Task: estimate the r2SCAN on HSE06 geometries result for a pair made of Ta at the Hf position and Y at the Hf position in HfZrO4 (HZO) (space group #7) (polar orthorhombic phase, Hf and Zr in alternate (001) planes, charge +1, spin 1/2, about C1 symmetry, nucleus: Y with 7 O at 2.15 to 2.42 Å, part of the defect, 4.64 Å from the atom with the most spin) (remark: a lower, rearranged state exists).
Answer: Voronoi spin population of the atom 0.003 electrons

Q: What does PBE0-D3(BJ)//ωB97X-D3(BJ) give for the gas-phase dissociative electron attachment e⁻ + VCp(OH) → VCp + OH⁻ (remark: not checked against measurements)?
A: The minimum energy thermochemically required for the reaction at 0 K is 3.71 eV.

Task: estimate the r2SCAN meta-GGA result for a vacant B site in zinc blende boron nitride (net spin 2 μB at charge +1 and 3 μB at charge 0, in a metastable form at charge +1) (remark: may be a broken-symmetry spin state; one charge would lose its carrier to a band).
Answer: ΔQ in the one-dimensional configuration coordinate diagram (+1/0) 0.30 amu^½ Å and largest atom displacement on changing charge state, +1/0 0.03 Å

Q: What does HSE06 on r2SCAN geometries give for Ti on Ga's site at the Ga core of the 90° Shockley partial in GaAs (space group F-43m) (Burgers vector 1/6⟨112⟩, line along ⟨110⟩, glide plane (111), core structure: glide set, with the double-period reconstruction, one defect per 16.0 Å of line) (remark: the same calculation in r2SCAN missed its lab check in Si)?
A: The defect–dislocation binding energy for q = 0, positive for attraction is 0.48 eV and the defect–dislocation binding energy for q = +1, positive for attraction is 0.63 eV.

Q: What does optB88-vdW on rev-vdW-DF2 geometries give for an ordered monolayer of the sulfonic acid C10H5F17O3S (R-SO3H → RSO3* + ½ H2, R = 1H,1H,2H,2H-perfluorodecyl) on bare RuAl(110) (remark: this kind of calculation missed its lab check; r2SCAN+rVV10's magnetism here may be an artefact)?
A: The SAM packing density with the lowest energy per adsorbate (2.28 vs 2.66 vs 3.19) is 3.19 molecules/nm².

Q: What does HSE06 hybrid DFT give for a pair made of P at the Si position and Ti at the Hf position in HfSiO4 (hafnium silicate) (space group #141) (charge -1, spin 1, about Cs symmetry, nucleus: Si with 4 O at 1.60 to 1.63 Å, 3.51 Å from the atom with the most spin) (remark: the isotropic part lacks core polarization)?
A: The isotropic part of the ²⁹Si hyperfine tensor is -4.42 MHz and the anisotropic ²⁹Si hyperfine constant b (A∥ = a + 2b) is -0.37 MHz.

Task: estimate the r2SCAN+rVV10 result for an As dangling bond (back-bonds to one As, one Ga and one In) near Al2O3 on In0.5Ga0.5As(001) with an As-terminated surface (1.4 Å into the In0.5Ga0.5As from interface 2, the lower As-terminated (001) face of In0.5Ga0.5As against Al2O3, total charge 0, reaction: among the atoms of As-H + HCl, a step that breaks As-H, As-H and Ga-As and forms As-As and H-H) (remark: one path at one site in one model; a more direct path may be much lower; not checked against measurements).
Answer: energy at the top of the reaction barrier, taking the isolated uncharged passivated site plus HCl in vacuum as zero 0.63 eV

Task: estimate the r2SCAN molecular dynamics result for one impact of a neutral 50 eV Ar atom on Si(100)-(2×1), with one Br on each dimer atom (incident along the normal, on a line that passes 0.93 Å from Br 2.1 Å above the top and 0.70 Å from Si at the top, slab at 0 K, depths below the host's highest atom, negative above it) (remark: one trajectory, not a mean).
Answer: increase in potential energy at t = 24.2 fs 14.16 eV, increase in potential energy at t = 30.1 fs 3.24 eV, increase in potential energy at t = 47.4 fs 10.81 eV, increase in potential energy at t = 105.5 fs 24.69 eV, increase in potential energy at t = 183.4 fs 29.61 eV and increase in potential energy at t = 255.1 fs 24.68 eV

Q: What does rev-vdW-DF2//r2SCAN+rVV10 give for a neutral Si atom on As's site in bare InAs(110) surface (1.57 nm² cell) (remark: r2SCAN+rVV10 missed its lab check)?
A: The total-energy difference E_surface layer − E_6th layer is 0.23 eV, the ΔE_seg from layer 6 to layer 2, negative when the atom prefers layer 2 is 0.01 eV, the E_seg(6→3), negative = favourable is 0.03 eV and the segregation energy from the sixth to the fourth atomic layer, negative if favourable is -0.01 eV.

Task: estimate the HSE06 hybrid DFT result for a pair made of S at the O position and a vacant O site in alpha-quartz silica (charge -1, spin 1/2, about C1 symmetry, nucleus: S with 2 Si at 2.07 to 2.15 Å, part of the defect, 2.15 Å from the atom with the most spin) (remark: a lower, rearranged state exists; the isotropic part lacks core polarization).
Answer: isotropic component of the sulfur-33 hyperfine interaction -3.42 MHz and anisotropic ³³S hyperfine parameter b (A∥ = a + 2b) 1.05 MHz

Task: estimate the PBE0-D3(BJ)/SMD//B3LYP-D4 result for the Si(CH2OH)(OH)2-OSiH3 cluster (modelling a low-k film or a silane monolayer) undergoing Si-O bond cleavage by HF2⁻ in water (3 further explicit waters, etchant at 1 mol/L, associative path) (remark: this method missed its lab check).
Answer: activation free energy at 25 °C (largest rise from the reactants or any earlier minimum) 45.7 kJ mol⁻¹ and log10 of the per-bond transition state theory rate in s⁻¹ at 25 °C in 1 M etchant 4.8

Q: What does HSE06 ΔSCF on r2SCAN+rVV10 geometries give for a Hf atom (in C11H24HfN3; bonded to 3 N and 5 C, and to O of the surface) of reacted HfCp(NMe2)3 (turned into C11H24HfN3 (with H from the slab, on Hf and O)) on hydroxylated (001) surface of monoclinic HfO2 with 7.6 bridging OH groups per nm² (coverage 0.95 per nm²) (remark: not checked against measurements; other products may be lower; less sure for a transition metal in a compound)?
A: The Hf 4f7/2 XPS chemical shift relative to hafnium bonded to 3 N and 5 C in gaseous cyclopentadienyl tris(dimethylamino)hafnium is 1.44 eV.

Q: What does r2SCAN meta-GGA give for an O atom (bonded to 1 In and 3 Zn; 3.03 Å from the defect) at interstitial H (charge -1; as H on metal; nearest metals Zn at 1.6 Å, Zn at 2.4 Å, Zn at 2.4 Å, Zn at 2.7 Å and Zn at 3.2 Å) in indium zinc oxide (amorphous, 1 In per 3 Zn) (remark: not checked against measurements; a learned potential made the glass; usually not the lowest form at this charge; includes a lasting rearrangement of the glass; without the cell's charged background, about 0.2 eV higher per unit of positive charge; with the core hole its sign may differ)?
A: The ΔEB(O 1s, initial state) with respect to the pristine-film O average is 0.33 eV and the defect-induced initial-state shift in the O 1s binding energy of the same atom is -0.16 eV.

Task: estimate the HSE06 + a hydrogenic model with r2SCAN's band mass result for interstitial K in MgZn3Se4 (space group P-43m) (an ordered alloy) (remark: a lower state may be missing; the carriers may be the host's own; the host's gap may be too narrow; this method missed its lab check).
Answer: E(1+/0) - E_VBM 2.61 eV and E_CBM - E(1+/0) 0.03 eV

Task: estimate the BEEF-vdW on rev-vdW-DF2 geometries result for an ordered monolayer of the carboxylic acid C12H24O2 (R-COOH → RCOO* + H*, R = undecyl, H* on a surface anion) on clean AlN(10-10) surface (remark: not checked against measurements; a small difference, which magnifies errors).
Answer: reaction energy per additional molecule as coverage goes from 2.59 to 3.24 nm⁻² (negative if favourable) -5.2 eV and reaction energy per additional molecule as coverage goes from 3.24 to 4.32 nm⁻² (negative if favourable) -3.2 eV

Task: estimate the HSE06 on r2SCAN+rVV10 geometries result for layered hexagonal Al0.67Sc0.33N co-doped with 4.17 cat% Zn and 4.17 cat% Hf, held flat (stress-free, one quasi-random Al28Sc16Hf2Zn2N48 cell) (remark: this method missed its lab check).
Answer: calculated band-gap energy (counting any defect levels) 2.6 eV

Q: What does HSE06 on r2SCAN+rVV10 geometries give for wz-Al0.75Sc0.25N alloyed with As at an anion fraction of 2.08% (stress-free, one quasi-random Al36Sc12N47As cell, uniform polarization reversal through the layered hexagonal structure) (remark: not checked against measurements)?
A: The activation barrier for ferroelectric switching is 163.2 meV per formula unit.

Q: What does r2SCAN on HSE06 geometries give for Tc on Si's site in zinc-blende SiGe (space group F-43m) (an ordered alloy, charge 0, spin 1/2, about D2d symmetry, nucleus: Ge with 3 Si at 2.40 to 2.41 Å and 1 Tc at 2.42 Å, 2.42 Å from the atom with the most spin, mean of 4 alike) (remark: the isotropic part lacks core polarization)?
A: The isotropic ⁷³Ge hyperfine constant is 14.3 MHz and the b(⁷³Ge) (hyperfine tensor with A∥ = a + 2b) is 1.17 MHz.

Q: What does r2SCAN+rVV10 give for a free-standing (110) film of 10 cation layers cut from zinc blende (F-43m) GaN (indexed on a 4.5 × 4.5 × 4.5 Å cell, 2×2 cell, with 6 H2O taken up on each face per 57 Å² cell) (remark: not checked against measurements; some molecules are loosely bound and turn easily; sensitive to the arrangement of H; the k-mesh can miss a band edge)?
A: The electron affinity (EA) based on the bulk conduction band edge, averaged over the top and bottom surfaces is 3.09 eV.

Q: What does r2SCAN+rVV10 give for the reaction AlCl2* → AlCl* + Cl* (decomposition of an adsorbed fragment; the group's Cl moves to a surface Ge atom that is bonded to its site, and its Al atom bonds to a surface Ge atom that is two bonds from its site) at neighbouring atoms of two dimers in one row (Ge-AlCl2 and Ge-Cl) on clean Ge(001)-(2×1) apart from the reaction site (2.56 nm² cell) (remark: this method missed its lab check on barriers; a higher saddle may lie on the way; a state with two lone dangling bonds may have a lower, spin-polarized form; the surface rearranged as it relaxed)?
A: The Ea is 1.15 eV and the activation energy for the back reaction is 0.24 eV.

Task: estimate the transition-state theory on ωB97M-V//r2SCAN+rVV10 result for the etch step CF4(g) → CF3 (on 1 O and 1 Sr) + F (on 4 Sr and 1 Ti), with the surface's Ti-O, Sr-O and Sr-O parted (CF4 breaking its C-F bond) on (001)-oriented tetragonal SrTiO3 with a clean SrO-terminated surface (1.21 nm² cell) (remark: not checked against measurements).
Answer: log10 of the rate of passing over the activation barrier in s⁻¹ per available site, gas reactant at 1 Torr, 25 °C -21.6, log10 of the rate of passing over the activation barrier in s⁻¹ per available site, gas reactant at 1 Torr, 250 °C -11.3, log10 of the rate of passing over the activation barrier in s⁻¹ per available site, gas reactant at 1 Torr, 600 °C -5.6, lg(k/s⁻¹) at 25 °C, reactant already adsorbed -15.5, lg(k/s⁻¹) at 250 °C, reactant already adsorbed -3.7 and lg(k/s⁻¹) at 600 °C, reactant already adsorbed 2.7

Q: What does transition-state theory on rev-vdW-DF2//r2SCAN+rVV10 give for the reaction PHC(CH3)3* → PH* + H* + CH2C(CH3)2(g) (β-hydride elimination; the group's β H atom goes to a surface Sb atom that is three or more bonds from its site) at two bonded surface atoms (Ga-PHC(CH3)3 and Sb-H) on otherwise clean (110)-oriented GaSb surface (1.58 nm² cell) (remark: not checked against measurements; a lower path may exist; the products lie above the transition state)?
A: The log10 of the rate constant in s⁻¹ from the start of the path at 400 °C is -3.9, the log10 of the rate constant in s⁻¹ from the start of the path at 550 °C is -0.5 and the log10 of the rate constant in s⁻¹ from the start of the path at 700 °C is 1.9.

Q: What does GGA-PBEsol give for AlAs (aluminum arsenide) (space group #216) (in compression along [100], other stresses relaxed)?
A: The compressive load per unit instantaneous area at 24% axial shortening is 6.80 GPa.

Task: estimate the LAK on r2SCAN geometries result for an In atom (bonded to 6 O; 3.91 Å from the defect) at an O vacancy holding two H (charge +2; as one H on metal and a hydroxyl; the missing O was bonded to 2 In and 2 Zn; nearest metals In at 2.1 Å, In at 2.2 Å, Zn at 2.6 Å, Zn at 3.1 Å and Zn at 3.2 Å) in amorphous In-Ga-Zn-O (In:Ga:Zn = 2:1:3) (remark: such values missed their lab check, which had only other elements; a learned potential made the glass).
Answer: ¹¹⁵In NMR quadrupolar coupling parameter C_Q -213 MHz